A 2D form of Sn2S3Se (Cm) (1 monolayer) was studied in PBE+D3(BJ) (remark: doubtful), where its electron affinity equals 5.14 eV.
Within DFT-PBE, Sn3SiGe2C2 (Cmm2) is found to have a density of states N(E) averaged over approximately EF ± 0.4 eV of 0.276 states/eV per atom and a highest Gamma-point phonon wavenumber of the calculated cell of 665.0 cm⁻¹.
The (010) surface of In2GaAs2Sb (Imm2) (12.9 Å film) was studied in r2SCAN+D3(BJ), where its electron affinity equals 3.92 eV.
Within DFT-PBE, SnGe (R-3m) is found to have a mean atomic volume of 30.0 A^3/atom.